Relaxed structures from a DFT study of interstitial O near the interface of SiO2 on 4H-SiC(11-20)

They can include metastable forms and reference structures, such as a clean host or a free molecule. Learned potentials proposed many of the starting structures, and made any amorphous part.

A periodic cell (C80H4O58Si106, charge +2), relaxed in r2SCAN:
248
Lattice="10.6618 0 0 0 10.0772 0 0.455 0.5969 26.1351" pbc="T T T"
C 8.094 2.137 0.502
Si 2.797 0.191 0.601
C 2.798 2.105 0.585
C 4.544 7.1 0.644
Si 6.336 7.641 0.64
C 6.414 9.539 0.594
Si 8.117 0.239 0.693
Si 0.998 2.657 0.745
Si 6.319 2.748 0.735
Si 4.559 5.208 0.677
C 10.042 7.245 0.724
C 1.075 9.541 0.736
C 0.919 4.554 0.754
C 6.325 4.62 0.782
Si 9.909 5.375 0.752
Si 1.166 7.685 0.868
Si 5.439 0.177 2.135
Si 9.005 2.751 2.11
Si 0.112 0.195 2.214
C 0.101 2.077 2.244
C 5.447 2.064 2.231
Si 3.681 2.694 2.159
C 3.671 4.577 2.205
C 9.015 4.642 2.241
C 7.264 7.129 2.201
Si 3.714 7.736 2.225
Si 9.037 7.792 2.214
C 3.664 9.639 2.174
C 9.005 9.68 2.212
Si 1.898 5.185 2.255
Si 7.235 5.245 2.27
C 1.976 7.057 2.354
Si 2.793 0.192 3.725
Si 8.115 0.219 3.739
C 2.78 2.081 3.718
C 8.119 2.11 3.699
Si 6.338 2.706 3.75
Si 4.565 5.224 3.736
Si 6.37 7.754 3.738
C 1.019 9.631 3.746
C 6.346 9.638 3.7
Si 1 2.703 3.768
C 1.004 4.583 3.793
C 6.337 4.594 3.779
Si 9.899 5.235 3.774
C 4.603 7.122 3.75
C 9.908 7.136 3.763
Si 1.027 7.741 3.805
Si 0.122 0.191 5.291
Si 5.452 0.189 5.259
C 0.115 2.079 5.307
C 5.45 2.08 5.289
Si 3.671 2.707 5.258
Si 9.005 2.717 5.263
C 3.676 4.594 5.268
C 9.009 4.601 5.304
Si 1.904 5.226 5.307
Si 7.235 5.232 5.291
C 1.914 7.12 5.33
C 7.246 7.127 5.282
Si 3.691 7.747 5.278
Si 9.016 7.755 5.295
C 3.679 9.634 5.269
C 9.004 9.645 5.28
Si 2.787 0.189 6.809
Si 8.117 0.194 6.821
C 2.781 2.08 6.803
C 8.115 2.087 6.817
Si 1.007 2.708 6.837
Si 6.341 2.712 6.817
C 1.012 4.594 6.849
C 6.346 4.598 6.82
Si 4.57 5.23 6.785
Si 9.905 5.233 6.829
C 4.578 7.123 6.809
C 9.906 7.127 6.834
Si 6.351 7.751 6.812
C 1.01 9.635 6.834
C 6.343 9.638 6.807
Si 1.02 7.747 6.85
Si 5.448 0.19 8.35
Si 3.666 2.708 8.33
C 3.679 4.592 8.3
Si 7.248 5.235 8.335
C 7.245 7.127 8.349
Si 3.684 7.751 8.338
C 3.673 9.637 8.35
C 5.445 2.083 8.365
C 10.776 2.083 8.392
Si 9.006 2.714 8.355
C 9.019 4.599 8.367
Si 1.909 5.228 8.376
C 1.911 7.122 8.387
Si 9.019 7.749 8.369
C 9.005 9.637 8.365
Si 10.78 10.267 8.377
Si 4.574 5.236 9.791
C 2.766 2.071 9.87
C 8.111 2.084 9.908
Si 0.996 2.71 9.934
Si 6.341 2.721 9.888
C 1.027 4.593 9.937
C 6.361 4.604 9.865
Si 9.928 5.229 9.895
C 4.581 7.128 9.859
C 9.914 7.121 9.91
Si 1.021 7.743 9.924
Si 6.359 7.753 9.879
C 1 9.635 9.925
C 6.337 9.642 9.897
Si 2.773 10.261 9.886
Si 8.117 10.264 9.904
C 3.681 4.592 11.274
Si 3.642 2.713 11.374
Si 8.999 2.712 11.437
C 9.065 4.593 11.433
Si 7.312 5.238 11.362
C 7.279 7.131 11.41
Si 3.675 7.749 11.385
C 3.655 9.636 11.431
C 8.999 9.637 11.448
Si 5.423 10.268 11.429
C 5.415 2.085 11.452
C 10.768 2.083 11.524
Si 1.917 5.227 11.49
C 1.908 7.119 11.467
Si 9.051 7.749 11.457
Si 10.779 10.259 11.484
Si 4.715 5.245 12.638
C 4.641 7.07 12.833
C 2.735 2.071 12.933
Si 6.329 2.739 12.939
C 6.416 4.594 12.85
Si 6.367 7.762 12.922
C 8.049 2.053 12.982
Si 9.922 5.236 13.008
C 9.927 7.12 13.033
Si 1.067 7.716 13.05
C 0.993 9.618 13.037
C 6.285 9.655 12.971
Si 8.071 10.239 12.979
Si 2.758 10.255 12.981
Si 0.978 2.735 13.099
C 1.073 4.614 13.123
O 3.966 4.479 13.828
Si 3.573 2.925 14.297
Si 8.913 2.738 14.449
Si 7.151 5.288 14.419
Si 3.849 7.616 14.385
C 8.912 4.617 14.478
C 7.179 7.15 14.482
Si 8.938 7.713 14.538
C 3.685 9.499 14.461
C 8.944 9.568 14.47
C 10.664 2.036 14.631
C 2.085 7.125 14.579
Si 5.438 10.202 14.575
Si 10.671 10.201 14.55
C 5.247 2.046 14.724
Si 1.864 5.206 14.858
H 8.451 9.957 15.369
O 6.112 4.886 15.608
O 4.716 7.25 15.744
O 3 9.539 15.738
C 2.986 3.868 15.766
O 6.161 9.451 15.838
O 8.331 2.303 15.93
O 0.667 5.199 15.938
O 9.472 6.969 15.926
O 0.522 9.393 15.878
O 5.48 2.544 15.996
O 10.865 2.476 16.042
Si 9.742 5.357 15.985
Si 6.255 7.799 15.994
Si 1.79 8.381 15.979
Si 4.825 4.134 16.262
H 2.467 3.436 16.622
Si 9.498 2.805 16.974
O 9.31 4.417 17.243
O 6.917 7.44 17.429
O 1.746 7.574 17.354
O 4.708 4.751 17.712
O 9.457 2.055 18.361
Si 7.216 8.043 18.937
Si 1.833 7.721 18.963
O 8.675 8.769 18.961
Si 4.741 4.257 19.232
O 3.41 7.988 19.207
O 5.945 9.021 19.184
O 4.097 2.795 19.306
O 0.709 8.818 19.36
O 6.299 4.204 19.578
O 3.78 10.402 19.602
O 1.536 6.379 19.821
Si 4.48 8.996 19.867
Si 9.331 2.041 19.975
Si 9.907 9.123 19.983
O 3.909 5.266 20.138
Si 3.37 1.712 20.24
O 1.784 1.984 20.224
O 7.245 6.98 20.153
O 9.818 0.589 20.413
O 7.83 2.307 20.482
O 10.24 3.169 20.679
Si 6.999 3.614 20.906
Si 2.539 5.667 20.888
Si 1.046 2.945 21.297
O 9.768 8.34 21.38
O 4.637 8.633 21.429
O 1.786 4.369 21.457
O 7.846 4.833 21.514
Si 7.221 6.317 21.639
O 3.76 1.758 21.8
O 5.849 3.261 21.957
O 3.029 6.63 22.099
O 5.694 6.344 22.198
Si 4.45 7.361 22.41
Si 4.999 2.15 22.733
O 1.021 2.264 22.78
O 8.122 7.026 22.778
Si 9.03 8.354 22.806
O 5.9 0.855 22.993
O 8.061 9.607 23.101
Si 7.217 0.648 23.9
O 8.06 2.037 23.916
O 4.462 7.913 23.925
O 10.037 3.773 24.017
O 10.172 8.29 23.959
O 4.478 2.784 24.109
Si 0.851 3.126 24.137
O 2.209 4.026 24.329
O 7.582 4.572 24.419
Si 8.638 3.318 24.715
Si 3.613 3.666 25.118
Si 3.966 8.381 25.367
Si 10.3 8.993 25.391
O 6.489 10.465 25.365
O 4.314 5.095 25.498
Si 7.762 5.818 25.468
O 7.449 7.444 25.451
O 0.966 9.984 25.531
O 3.867 10.02 25.47
O 9.155 10.136 25.513
O 0.742 2.463 25.622
O 9.372 5.673 25.649
H 6.01 2.887 25.712
O 2.472 7.774 25.687
H 1.898 5.541 26.013

A periodic cell (C80H4O58Si106, charge -2), relaxed in r2SCAN:
248
Lattice="10.6618 0 0 0 10.0772 0 0.455 0.5969 26.1351" pbc="T T T"
C 8.097 2.11 0.509
Si 2.798 0.148 0.62
C 2.819 2.074 0.577
C 6.395 9.525 0.599
Si 8.104 0.204 0.708
Si 4.562 5.185 0.722
C 4.534 7.069 0.663
C 10.035 7.218 0.734
Si 6.321 7.631 0.668
C 1.075 9.51 0.735
Si 1.016 2.628 0.765
Si 6.321 2.718 0.769
C 0.921 4.524 0.755
C 6.326 4.59 0.806
Si 9.909 5.348 0.777
Si 1.162 7.665 0.883
Si 5.432 0.131 2.144
Si 9.017 2.724 2.132
Si 0.122 0.164 2.211
C 0.116 2.045 2.246
C 5.456 2.026 2.249
Si 3.692 2.66 2.186
C 3.671 4.543 2.229
C 9.016 4.613 2.25
C 7.252 7.103 2.209
Si 9.026 7.767 2.232
C 3.661 9.608 2.18
C 9.004 9.652 2.211
Si 1.897 5.157 2.274
Si 7.238 5.221 2.302
Si 3.707 7.715 2.259
C 1.962 7.025 2.361
Si 2.788 0.153 3.735
C 2.791 2.048 3.735
C 8.13 2.079 3.705
C 1.012 9.602 3.747
C 6.34 9.613 3.715
Si 8.113 0.188 3.756
Si 1.006 2.67 3.783
Si 6.347 2.674 3.775
C 1.001 4.551 3.792
C 6.338 4.566 3.798
Si 4.564 5.197 3.777
Si 9.894 5.205 3.792
C 4.588 7.091 3.774
C 9.889 7.106 3.773
Si 1.014 7.716 3.821
Si 6.352 7.734 3.752
Si 0.121 0.149 5.295
Si 5.457 0.163 5.286
C 0.122 2.043 5.309
C 5.46 2.053 5.305
Si 3.682 2.675 5.291
Si 9.009 2.682 5.28
C 3.675 4.564 5.305
C 9 4.57 5.311
Si 1.9 5.196 5.31
Si 7.224 5.205 5.325
C 1.897 7.089 5.337
C 7.223 7.1 5.3
Si 3.674 7.721 5.303
Si 8.998 7.731 5.311
C 3.676 9.607 5.287
C 9 9.616 5.286
Si 2.794 0.159 6.839
C 2.789 2.052 6.83
C 8.118 2.051 6.824
Si 1.011 2.672 6.842
Si 6.338 2.678 6.848
C 1.006 4.562 6.824
Si 4.561 5.198 6.846
Si 9.89 5.202 6.837
C 4.556 7.095 6.84
C 9.886 7.096 6.844
Si 6.337 7.726 6.842
C 1.009 9.604 6.842
C 6.337 9.608 6.83
Si 8.113 10.231 6.829
C 6.333 4.567 6.853
Si 1.003 7.721 6.856
Si 1.893 5.198 8.343
C 10.779 2.044 8.38
C 5.449 2.05 8.389
Si 3.673 2.676 8.373
Si 9.002 2.675 8.369
C 3.668 4.567 8.384
C 8.994 4.565 8.361
Si 7.219 5.202 8.382
C 1.892 7.092 8.39
C 7.22 7.096 8.38
Si 3.671 7.723 8.382
Si 8.997 7.721 8.376
C 3.672 9.607 8.382
C 9.002 9.605 8.379
Si 5.447 10.233 8.372
Si 10.782 10.232 8.388
C 0.994 4.55 9.835
C 8.104 2.047 9.908
C 2.784 2.05 9.917
Si 1.001 2.666 9.916
Si 6.33 2.679 9.928
C 6.32 4.569 9.918
Si 4.553 5.204 9.928
Si 9.882 5.193 9.881
C 4.565 7.095 9.914
C 9.899 7.09 9.913
Si 1.018 7.719 9.936
Si 6.339 7.729 9.913
C 1.009 9.603 9.931
C 6.333 9.614 9.929
Si 2.787 10.226 9.927
Si 8.118 10.233 9.916
Si 1.892 5.181 11.328
Si 8.982 2.668 11.434
C 8.944 4.554 11.389
Si 7.197 5.209 11.442
C 7.255 7.103 11.444
Si 3.681 7.715 11.443
C 10.757 2.033 11.477
C 5.441 2.071 11.491
Si 3.665 2.685 11.453
C 3.672 4.568 11.492
C 1.911 7.074 11.474
Si 9.039 7.726 11.457
C 3.672 9.607 11.485
C 9.005 9.606 11.459
Si 10.787 10.214 11.472
Si 5.442 10.253 11.476
C 0.882 4.488 12.727
Si 9.831 5.201 12.87
C 8.079 2.045 12.992
C 2.746 2.059 12.96
Si 0.994 2.655 13.009
Si 6.324 2.708 13.043
C 6.364 4.592 13.043
C 4.627 7.075 12.951
C 9.952 7.078 12.997
Si 6.387 7.752 12.961
C 1.022 9.585 13.041
C 6.327 9.637 13.009
Si 2.786 10.248 13.029
Si 8.103 10.215 12.996
Si 4.568 5.194 13.057
Si 1.109 7.66 13.097
O 1.518 5.385 13.619
Si 8.977 2.73 14.426
Si 3.566 2.649 14.496
C 9.084 4.61 14.477
Si 7.319 5.312 14.51
C 7.278 7.172 14.515
Si 9.043 7.691 14.513
Si 3.906 7.784 14.466
C 9.024 9.548 14.485
C 3.769 9.622 14.538
Si 10.722 10.226 14.522
C 10.713 2.041 14.565
C 5.367 2.08 14.59
Si 5.497 10.274 14.584
C 3.806 4.554 14.734
C 2.153 7.387 14.75
Si 2.218 5.558 15.064
H 8.533 9.914 15.393
H 2.878 2.148 15.697
O 4.812 7.339 15.799
O 5.566 2.689 15.927
O 6.537 5.019 15.923
Si 10.072 5.324 15.935
O 9.737 6.927 15.85
O 6.262 9.522 15.852
O 0.611 9.621 15.943
O 3.162 9.679 15.907
O 8.455 2.325 15.954
O 0.339 2.491 15.966
Si 5.106 4.273 16.046
Si 6.356 7.877 15.985
O 1.044 5.131 16.105
Si 1.882 8.629 16.069
Si 9.677 2.812 16.923
O 9.568 4.426 17.214
O 7.003 7.545 17.45
O 1.733 7.789 17.438
O 4.435 4.636 17.469
O 9.682 2.062 18.33
Si 7.225 8.156 18.938
Si 4.601 4.282 19.02
Si 1.795 7.861 19.032
O 8.674 8.903 19.005
O 5.921 9.096 19.201
O 4.09 2.792 19.293
O 3.384 8.019 19.327
O 6.162 4.359 19.402
O 0.712 8.99 19.471
O 3.727 10.426 19.662
Si 9.339 2.135 19.902
O 3.751 5.289 19.924
O 1.427 6.507 19.854
Si 4.475 9.045 19.917
Si 9.883 9.247 20.051
O 1.754 2.053 20.228
O 7.788 2.462 20.167
O 7.249 7.093 20.152
Si 3.338 1.763 20.254
O 9.722 0.702 20.501
O 10.199 3.247 20.693
Si 6.912 3.708 20.68
Si 2.484 5.725 20.816
Si 1.008 3.01 21.302
O 1.743 4.44 21.433
O 7.79 4.873 21.351
O 9.75 8.411 21.412
O 4.673 8.681 21.477
Si 7.207 6.355 21.593
O 3.734 1.816 21.813
O 5.829 3.269 21.769
O 3.051 6.644 22.025
O 5.679 6.35 22.143
Si 4.451 7.375 22.412
Si 5.024 2.224 22.683
O 8.122 7.009 22.744
O 1.008 2.306 22.766
Si 8.998 8.359 22.835
O 5.928 0.936 22.954
O 8.005 9.593 23.1
Si 7.212 0.672 23.913
O 8.093 2.038 23.903
O 4.441 7.864 23.937
O 4.553 2.905 24.047
O 10.047 3.775 24.039
O 10.134 8.267 23.976
Si 0.862 3.129 24.159
O 2.238 4.003 24.317
O 7.593 4.563 24.422
Si 8.648 3.309 24.751
Si 3.641 3.661 25.135
O 6.476 10.473 25.346
Si 3.957 8.339 25.399
Si 10.29 8.976 25.418
O 4.311 5.098 25.521
Si 7.754 5.793 25.507
O 7.426 7.414 25.458
O 0.959 9.942 25.498
O 3.86 9.978 25.464
O 9.131 10.111 25.505
O 0.764 2.442 25.62
H 6.015 2.884 25.732
O 9.367 5.651 25.667
O 2.462 7.733 25.693
H 1.902 5.521 26.022

A periodic cell (C80H4O58Si106, charge -1, net moment 1 μB), relaxed in r2SCAN:
248
Lattice="10.6618 0 0 0 10.0772 0 0.455 0.5969 26.1351" pbc="T T T"
C 8.092 2.11 0.513
Si 2.795 0.151 0.62
C 2.813 2.075 0.579
C 6.402 9.52 0.607
Si 8.105 0.206 0.711
Si 4.56 5.186 0.72
C 4.539 7.071 0.664
C 10.039 7.218 0.736
Si 6.326 7.625 0.664
C 1.076 9.51 0.744
Si 1.01 2.628 0.76
Si 6.317 2.719 0.766
C 0.919 4.525 0.758
C 6.324 4.591 0.807
Si 9.907 5.349 0.775
Si 1.166 7.665 0.883
Si 9.011 2.724 2.13
Si 5.433 0.135 2.153
Si 0.118 0.166 2.215
C 0.108 2.048 2.247
Si 3.685 2.662 2.184
C 3.67 4.545 2.231
C 7.257 7.102 2.212
Si 9.031 7.766 2.23
C 3.661 9.61 2.187
C 9.002 9.653 2.219
C 5.45 2.029 2.251
C 9.013 4.614 2.252
Si 1.897 5.157 2.272
Si 7.236 5.22 2.3
Si 3.709 7.712 2.255
C 1.968 7.026 2.363
Si 2.786 0.157 3.739
C 2.782 2.051 3.735
C 8.122 2.08 3.707
C 6.341 9.611 3.717
Si 8.111 0.189 3.757
Si 1 2.671 3.782
Si 6.339 2.675 3.777
C 1 4.552 3.793
C 6.335 4.566 3.8
Si 4.563 5.195 3.776
Si 9.894 5.206 3.791
C 4.595 7.092 3.773
C 9.897 7.106 3.773
Si 1.018 7.715 3.819
Si 6.359 7.73 3.753
C 1.012 9.602 3.751
Si 0.119 0.15 5.298
Si 5.455 0.162 5.284
C 0.115 2.045 5.309
C 5.451 2.053 5.307
Si 3.674 2.675 5.289
Si 9.003 2.683 5.28
C 3.673 4.565 5.306
C 8.999 4.57 5.311
Si 1.898 5.196 5.309
Si 7.224 5.202 5.324
C 1.905 7.089 5.336
C 7.233 7.099 5.301
Si 3.681 7.718 5.304
Si 9.007 7.729 5.31
C 3.675 9.607 5.288
C 9 9.616 5.289
Si 2.789 0.159 6.839
Si 8.112 0.157 6.828
C 2.782 2.054 6.831
C 8.11 2.053 6.824
Si 1.004 2.674 6.843
Si 6.333 2.677 6.847
C 1.003 4.563 6.824
Si 4.561 5.199 6.846
Si 9.89 5.2 6.836
C 4.565 7.094 6.839
C 9.895 7.095 6.843
Si 6.341 7.724 6.841
C 1.009 9.605 6.841
C 6.337 9.608 6.827
C 6.332 4.566 6.854
Si 1.01 7.72 6.855
Si 1.893 5.197 8.341
C 10.772 2.045 8.382
C 5.443 2.052 8.39
Si 3.667 2.677 8.374
Si 8.997 2.675 8.368
C 3.667 4.567 8.383
C 8.992 4.564 8.361
Si 7.219 5.202 8.383
C 1.901 7.092 8.389
C 7.23 7.095 8.377
Si 3.679 7.721 8.38
Si 9.006 7.719 8.376
C 3.672 9.606 8.38
C 9.003 9.605 8.375
Si 5.447 10.232 8.372
Si 10.782 10.233 8.385
C 0.995 4.551 9.834
C 8.099 2.047 9.907
C 2.778 2.052 9.916
Si 0.997 2.667 9.916
Si 6.325 2.679 9.931
C 6.318 4.568 9.919
Si 4.554 5.202 9.928
Si 9.883 5.195 9.88
C 4.572 7.094 9.912
C 9.907 7.09 9.911
Si 1.023 7.718 9.935
Si 6.347 7.726 9.91
C 1.009 9.603 9.927
C 6.335 9.613 9.923
Si 2.785 10.229 9.923
Si 8.117 10.232 9.914
Si 1.893 5.182 11.329
Si 8.978 2.668 11.436
C 8.945 4.555 11.388
Si 7.201 5.207 11.442
C 7.262 7.102 11.443
Si 3.686 7.712 11.444
C 10.752 2.035 11.476
C 5.436 2.071 11.491
Si 3.66 2.685 11.452
C 3.671 4.567 11.49
C 1.917 7.075 11.47
Si 9.047 7.724 11.456
C 3.675 9.606 11.477
C 9.006 9.605 11.455
Si 10.786 10.213 11.474
Si 5.443 10.254 11.468
C 0.885 4.489 12.725
Si 9.835 5.2 12.871
C 4.632 7.075 12.949
C 8.077 2.047 12.991
C 2.744 2.059 12.958
Si 0.992 2.655 13.009
Si 6.324 2.708 13.041
C 6.365 4.593 13.041
C 9.958 7.078 12.994
Si 6.389 7.749 12.963
C 1.022 9.586 13.035
C 6.325 9.638 12.999
Si 2.784 10.245 13.02
Si 8.103 10.218 12.99
Si 4.567 5.195 13.06
Si 1.116 7.657 13.098
O 1.522 5.388 13.614
Si 8.978 2.731 14.426
Si 3.563 2.647 14.498
C 9.082 4.612 14.474
Si 7.32 5.315 14.513
C 7.283 7.174 14.513
Si 9.049 7.691 14.514
Si 3.911 7.782 14.467
C 9.024 9.547 14.475
C 3.773 9.619 14.526
Si 10.721 10.227 14.519
C 10.713 2.043 14.564
C 5.366 2.081 14.589
Si 5.498 10.273 14.584
C 3.807 4.552 14.732
C 2.158 7.386 14.749
Si 2.219 5.558 15.064
H 8.53 9.914 15.381
H 2.874 2.143 15.697
O 9.742 6.928 15.847
O 4.817 7.343 15.797
O 6.269 9.524 15.842
O 8.453 2.324 15.949
O 5.572 2.69 15.916
O 6.536 5.02 15.92
Si 10.072 5.323 15.938
O 0.61 9.618 15.934
O 3.155 9.691 15.881
O 0.337 2.492 15.961
Si 6.362 7.878 15.989
Si 5.107 4.272 16.05
O 1.044 5.128 16.099
Si 1.883 8.631 16.068
Si 9.674 2.809 16.925
O 9.566 4.424 17.21
O 7.011 7.548 17.448
O 1.741 7.798 17.438
O 4.435 4.632 17.469
O 9.68 2.059 18.328
Si 7.23 8.155 18.943
Si 4.601 4.284 19.025
Si 1.798 7.864 19.036
O 8.678 8.903 19.005
O 5.924 9.092 19.198
O 4.081 2.798 19.295
O 3.386 8.022 19.327
O 6.162 4.356 19.404
O 0.713 8.99 19.471
O 3.736 10.43 19.658
Si 9.339 2.135 19.903
O 3.755 5.299 19.922
O 1.429 6.508 19.853
Si 4.479 9.046 19.918
Si 9.885 9.249 20.054
O 1.751 2.046 20.228
O 7.788 2.459 20.166
O 7.254 7.091 20.155
Si 3.336 1.761 20.254
O 9.724 0.704 20.503
O 10.2 3.25 20.689
Si 6.912 3.704 20.681
Si 2.486 5.727 20.816
Si 1.009 3.01 21.297
O 1.75 4.437 21.43
O 7.788 4.868 21.356
O 9.746 8.416 21.417
O 4.677 8.682 21.477
Si 7.21 6.352 21.595
O 3.729 1.814 21.814
O 5.833 3.258 21.773
O 3.053 6.645 22.027
O 5.683 6.351 22.149
Si 4.454 7.376 22.409
Si 5.018 2.22 22.683
O 1.004 2.309 22.765
O 8.127 7.002 22.751
Si 8.996 8.356 22.838
O 5.913 0.928 22.974
O 7.995 9.581 23.122
Si 7.2 0.665 23.921
O 8.085 2.03 23.914
O 4.445 7.868 23.937
O 4.548 2.905 24.049
O 10.04 3.773 24.041
O 10.138 8.27 23.979
Si 0.856 3.129 24.155
O 2.229 4.007 24.324
O 7.586 4.558 24.426
Si 8.642 3.305 24.748
Si 3.635 3.663 25.13
Si 3.961 8.342 25.395
Si 10.294 8.977 25.417
O 6.473 10.474 25.367
O 4.306 5.097 25.527
Si 7.753 5.791 25.503
O 7.43 7.414 25.459
O 0.961 9.947 25.513
O 3.865 9.981 25.474
O 9.136 10.11 25.517
O 0.757 2.442 25.62
H 6.007 2.88 25.734
O 9.365 5.65 25.669
O 2.466 7.737 25.695
H 1.898 5.521 26.022

A periodic cell (C80H4O58Si106), relaxed in r2SCAN:
248
Lattice="10.6618 0 0 0 10.0772 0 0.455 0.5969 26.1351" pbc="T T T"
C 8.107 2.127 0.513
Si 2.805 0.17 0.613
C 2.816 2.089 0.592
C 6.426 9.529 0.612
Si 8.124 0.224 0.705
Si 4.573 5.198 0.701
C 4.556 7.089 0.651
C 10.053 7.235 0.73
Si 6.347 7.636 0.655
C 1.087 9.528 0.747
Si 1.015 2.647 0.765
Si 6.333 2.738 0.756
C 0.934 4.543 0.764
C 6.339 4.61 0.8
Si 9.923 5.366 0.77
Si 1.177 7.684 0.876
Si 5.449 0.165 2.149
Si 9.02 2.744 2.126
Si 0.127 0.186 2.214
C 5.461 2.053 2.245
Si 3.696 2.683 2.177
C 3.685 4.566 2.22
C 7.274 7.12 2.21
Si 3.721 7.726 2.237
Si 9.049 7.785 2.222
C 3.676 9.63 2.183
C 9.017 9.672 2.218
C 0.116 2.07 2.256
C 9.028 4.635 2.253
Si 1.912 5.177 2.273
Si 7.25 5.238 2.292
C 1.984 7.047 2.359
Si 2.8 0.183 3.734
Si 8.127 0.211 3.746
C 2.792 2.075 3.729
C 8.132 2.104 3.708
Si 6.38 7.748 3.749
C 6.357 9.632 3.711
Si 1.011 2.696 3.784
Si 6.35 2.698 3.769
C 1.016 4.577 3.803
C 6.349 4.587 3.794
Si 4.578 5.215 3.759
Si 9.911 5.228 3.791
C 4.613 7.114 3.758
C 9.917 7.13 3.771
Si 1.036 7.735 3.81
C 1.028 9.625 3.753
Si 0.132 0.185 5.297
Si 5.463 0.184 5.27
C 0.126 2.075 5.315
C 5.461 2.076 5.301
Si 3.682 2.7 5.277
Si 9.015 2.71 5.279
C 3.686 4.589 5.289
C 9.019 4.597 5.315
Si 1.912 5.22 5.324
Si 7.243 5.225 5.314
C 1.922 7.116 5.335
C 7.255 7.121 5.292
Si 3.699 7.742 5.287
Si 9.024 7.751 5.302
C 3.688 9.63 5.275
C 9.013 9.642 5.287
Si 2.795 0.186 6.818
Si 8.126 0.191 6.828
C 2.791 2.079 6.818
C 8.124 2.085 6.825
Si 6.347 2.705 6.84
C 6.353 4.594 6.84
Si 4.578 5.224 6.816
Si 9.91 5.227 6.846
C 4.585 7.119 6.814
C 9.914 7.124 6.84
Si 6.359 7.747 6.823
C 1.018 9.634 6.839
C 6.35 9.635 6.816
Si 1.014 2.704 6.853
C 1.021 4.592 6.859
Si 1.027 7.745 6.856
C 3.684 4.59 8.337
Si 3.691 7.748 8.342
C 5.454 2.083 8.381
C 10.785 2.085 8.399
Si 3.675 2.703 8.359
Si 9.01 2.709 8.374
C 9.024 4.597 8.378
Si 1.912 5.225 8.393
Si 7.25 5.228 8.365
C 1.917 7.122 8.387
C 7.251 7.123 8.357
Si 9.025 7.748 8.375
C 3.68 9.636 8.355
C 9.011 9.637 8.369
Si 5.457 10.266 8.361
Si 10.787 10.267 8.382
Si 4.578 5.224 9.844
C 2.78 2.084 9.895
C 8.115 2.084 9.914
Si 6.339 2.708 9.926
C 1.031 4.597 9.945
C 6.361 4.598 9.895
Si 9.924 5.227 9.912
C 4.586 7.12 9.853
C 9.924 7.123 9.91
Si 1.03 7.747 9.926
Si 6.365 7.748 9.888
C 1.008 9.64 9.924
C 6.342 9.638 9.902
Si 2.781 10.274 9.893
Si 8.121 10.265 9.909
Si 1.007 2.71 9.95
Si 3.662 2.697 11.434
C 3.691 4.58 11.364
C 9.048 4.593 11.442
Si 7.287 5.226 11.411
C 7.29 7.125 11.412
Si 3.692 7.772 11.367
C 3.664 9.643 11.42
C 9.005 9.64 11.448
Si 5.435 10.275 11.439
C 5.433 2.086 11.476
C 10.768 2.092 11.518
Si 8.996 2.706 11.457
Si 1.923 5.232 11.497
C 1.924 7.126 11.463
Si 9.054 7.752 11.452
Si 10.78 10.269 11.477
Si 4.709 5.307 12.703
C 4.679 7.142 12.779
C 2.728 2.043 12.927
C 6.377 4.588 12.928
Si 6.392 7.791 12.912
C 8.06 2.071 12.983
Si 6.296 2.705 13.044
Si 9.927 5.238 12.99
C 9.932 7.122 13.016
Si 1.061 7.735 13.035
C 0.986 9.622 13.022
C 6.313 9.664 12.969
Si 2.754 10.224 12.975
Si 8.082 10.256 12.979
Si 1.003 2.735 13.084
C 1.069 4.624 13.093
O 3.844 5.175 14.061
Si 8.934 2.741 14.439
Si 7.192 5.3 14.448
Si 3.841 7.597 14.354
C 8.949 4.623 14.475
C 7.206 7.161 14.479
Si 8.963 7.717 14.528
C 3.715 9.469 14.45
C 8.966 9.572 14.469
Si 10.684 10.22 14.535
C 5.324 2.026 14.617
C 10.683 2.05 14.612
Si 3.477 2.432 14.551
C 2.042 7.168 14.563
Si 5.436 10.197 14.565
Si 1.862 5.282 14.757
C 3.419 4.234 15.095
H 8.464 9.954 15.366
H 2.82 1.711 15.655
O 6.269 4.916 15.736
O 4.733 7.236 15.713
O 3.069 9.447 15.783
O 6.175 9.452 15.835
O 8.374 2.318 15.938
O 0.748 5.127 15.918
O 9.548 6.96 15.901
O 0.56 9.458 15.88
O 5.466 2.537 16.002
O 10.916 2.467 16.03
Si 9.819 5.344 15.961
Si 6.253 7.805 15.968
Si 1.788 8.394 15.96
Si 4.945 4.103 16.196
Si 9.563 2.81 16.954
O 9.387 4.423 17.24
O 1.692 7.585 17.346
O 6.899 7.453 17.427
O 4.511 4.577 17.649
O 9.538 2.061 18.35
Si 1.787 7.721 18.946
Si 7.173 8.066 18.922
O 8.635 8.792 18.971
Si 4.668 4.197 19.187
O 3.376 7.934 19.213
O 5.889 9.035 19.174
O 4.184 2.689 19.391
O 0.678 8.834 19.366
O 6.232 4.287 19.527
O 3.648 10.338 19.657
O 1.466 6.391 19.824
Si 9.315 2.054 19.946
Si 4.429 8.966 19.864
Si 9.874 9.136 19.987
O 3.795 5.183 20.085
O 1.779 2.043 20.247
O 7.205 7.014 20.153
Si 3.345 1.676 20.294
O 9.765 0.6 20.425
O 7.789 2.352 20.356
O 10.195 3.162 20.716
Si 6.948 3.64 20.823
Si 2.476 5.664 20.871
Si 1.006 2.964 21.326
O 9.751 8.347 21.384
O 4.629 8.608 21.424
O 1.695 4.41 21.503
O 7.807 4.835 21.466
Si 7.193 6.321 21.622
O 3.735 1.702 21.857
O 5.818 3.236 21.88
O 3.014 6.618 22.069
O 5.668 6.319 22.187
Si 4.43 7.343 22.408
Si 5.005 2.148 22.73
O 1.013 2.259 22.797
O 8.1 7.022 22.761
Si 9.016 8.347 22.814
O 5.922 0.868 22.998
O 8.053 9.601 23.11
Si 7.229 0.651 23.923
O 8.08 2.037 23.922
O 4.444 7.891 23.922
O 10.051 3.772 24.037
O 10.157 8.275 23.965
O 4.518 2.82 24.099
Si 0.863 3.119 24.16
O 2.23 4.006 24.335
O 7.598 4.568 24.429
Si 8.651 3.312 24.739
Si 3.634 3.657 25.135
Si 3.973 8.364 25.378
Si 10.31 8.988 25.399
O 6.494 10.465 25.375
O 4.325 5.09 25.516
Si 7.773 5.807 25.492
O 7.456 7.432 25.459
O 0.974 9.966 25.519
O 3.879 10.003 25.474
O 9.153 10.123 25.516
O 0.756 2.454 25.638
H 6.023 2.888 25.729
O 9.384 5.662 25.665
O 2.482 7.756 25.695
H 1.915 5.533 26.027
